r²SCAN run on monoclinic TaNb6Rh2 [C2/m, no. 12] finished: density of states at the Fermi level with spin-orbit coupling = 0.72 per eV per atom, E_coh with spin-orbit coupling = 6.47 eV per atom
r²SCAN run on cubic EuMgCdTl [F-43m, no. 216] finished: density of states at the Fermi level with spin-orbit coupling = 0.45 per eV per atom
r²SCAN run on tetragonal NbNi15Sb4 [P4/mmm, no. 123] finished: density of states at the Fermi level with spin-orbit coupling = 0.72 per eV per atom
r²SCAN run on monoclinic HfZrC [C2/m, no. 12] finished: density of states at the Fermi level with spin-orbit coupling = 0.62 per eV per atom, E_coh with spin-orbit coupling = 7.12 eV per atom
r²SCAN run on monoclinic Ba2Pt2Au [C2/c, no. 15] finished: density of states at the Fermi level with spin-orbit coupling = 0.30 per eV per atom
r²SCAN run on RuPd2Pt2 [R-3m] finished: density of states at the Fermi level with spin-orbit coupling = 1.39 per eV per atom
r²SCAN run on tetragonal Hf2IrGe2 [P4/mbm, no. 127] finished: density of states at the Fermi level with spin-orbit coupling = 0.53 per eV per atom
r²SCAN run on hexagonal Hf3NiRh2Al3 [P-62m, no. 189] finished: density of states at the Fermi level with spin-orbit coupling = 0.53 per eV per atom, E_coh with spin-orbit coupling = 5.72 eV per atom
r²SCAN run on tetragonal Hf3VRu2 [P4/mmm, no. 123] finished: density of states at the Fermi level with spin-orbit coupling = 0.23 per eV per atom, E_coh with spin-orbit coupling = 6.43 eV per atom
r²SCAN run on Hf3Co4Si4 [Immm] finished: density of states at the Fermi level with spin-orbit coupling = 0.46 per eV per atom, E_coh with spin-orbit coupling = 5.75 eV per atom
r2SCAN+rVV10 run on monoclinic Au2ZrTe3 [P21/m, no. 11] finished: density of states at the Fermi level with spin-orbit coupling = 0.12 per eV per atom
r²SCAN run on monoclinic La6Pt5 [C2/m, no. 12] finished: density of states at the Fermi level with spin-orbit coupling = 0.74 per eV per atom, E_coh with spin-orbit coupling = 5.56 eV per atom
r²SCAN run on hexagonal Zr5InSn3 [P63/mcm, no. 193] finished: density of states at the Fermi level with spin-orbit coupling = 0.61 per eV per atom
r²SCAN run on tetragonal CrRh2Au [P4/mmm, no. 123] finished: density of states at the Fermi level with spin-orbit coupling = 0.81 per eV per atom
r²SCAN run on tetragonal Sr2Pt4Ge3As [P-4m2, no. 115] finished: density of states at the Fermi level with spin-orbit coupling = 0.44 per eV per atom
r²SCAN run on cubic Hf2IrPd [Fm-3m, no. 225] finished: density of states at the Fermi level with spin-orbit coupling = 0.74 per eV per atom